Calculated properties

compound	space group	system	functional	surface energy σ [J/m2]
Cu<sub>4</sub>Si	P2<sub>1</sub>3, #198	(111) facet	r²SCAN	1.43